Computed values

When HfSi₂O₆ (C222, orthorhombic) is calculated with PBEsol (remark: doubtful), the hole mass (harmonic mean over directions) is 1.961 m_e.